{"formula": "BeBiCl₅", "sg": "Cmcm, orthorhombic", "xc": "r2SCAN+rVV10", "magnetization M [Bohr magnetons per atom]": 0.00}
{"formula": "GeO₂", "sg": "R32, rhombohedral", "xc": "DFT-r2SCAN", "density [g/cm³]": 2.61, "signed distance to the hull of all other phases (positive above) [meV atom⁻¹]": 121, "cohesive energy of the solid [eV atom⁻¹]": 4.88, "observed": "GeO2 (phase not stated): cohesive energy = 5.01 eV per atom (heats of formation); GeO2 (rutile, P42/mnm): density = 6.277 g/cm³"}
{"formula": "AlGa₄CoLu", "sg": "P4/mmm, tetragonal", "xc": "DFT-r2SCAN", "density [g/cm³]": 7.83, "signed distance to the hull of all other phases (positive above) [meV atom⁻¹]": 38, "cohesive energy of the solid [eV atom⁻¹]": 3.85, "D(EF) [per eV per atom]": 0.27}
{"formula": "ThFeI₅Br", "sg": "P1, triclinic", "xc": "r2SCAN+U", "density [g/cm³]": 4.48, "signed distance to the hull of all other phases (positive above) [meV atom⁻¹]": 29}
{"formula": "V₂MnO₄", "sg": "Fd-3m, cubic", "xc": "r2SCAN+U", "magnetization M [Bohr magnetons per atom]": 0.14, "observed": "saturation moment per atom = 0.3 μB (spinel, 4.2 K)"}
{"formula": "NbTaSr₂O₆", "sg": "P4/mcc, tetragonal", "xc": "DFT-r2SCAN", "remark": "the magnetic order is undecided", "magnetization M [Bohr magnetons per atom]": 0.01}
{"formula": "TiIn₂Cu₂S₄", "sg": "P4₂/mcm, tetragonal", "xc": "DFT-HSE06", "theoretical lowest direct bandgap [eV]": 1.81}
{"formula": "CsVOF3", "sg": "P4212", "xc": "r2SCAN+rVV10", "E_form [eV atom⁻¹]": -3.10}
{"formula": "Mn2VF6", "sg": "P42/mnm", "xc": "r2SCAN+U", "magnetization M [Bohr magnetons per atom]": 0.00}
{"formula": "Ni₂Y₃Ge₃Si", "sg": "P-62m, hexagonal", "xc": "DFT-r2SCAN", "average volume per atom [Å³ per atom]": 19.1}
{"formula": "Co₂Cs₈Se₆I₃", "sg": "P1, triclinic", "xc": "r2SCAN+rVV10", "remark": "the magnetic order is undecided", "magnetization M [Bohr magnetons per atom]": 0.00}
{"formula": "Ni₂Mn₂GeSe", "sg": "P-4m2, tetragonal", "xc": "DFT-r2SCAN", "average volume per atom [Å³ per atom]": 14.9}
{"formula": "ZrCl3", "sg": "R-3c", "xc": "r2SCAN+rVV10", "magnetization M [Bohr magnetons per atom]": 0.25}
{"formula": "BiK₃Br₆", "sg": "P2₁/c, monoclinic", "xc": "r2SCAN+rVV10", "bulk elastic modulus [GPa]": 15}
{"formula": "Pd₂Sr₃O₇", "sg": "I4/mmm, tetragonal", "xc": "DFT-r2SCAN", "density [g/cm³]": 6.13, "cohesive energy of the solid [eV atom⁻¹]": 4.59, "D(EF) [per eV per atom]": 0.42}
{"formula": "LuOF", "sg": "F-43m, cubic", "xc": "DFT-r2SCAN", "average volume per atom [Å³ per atom]": 12.3}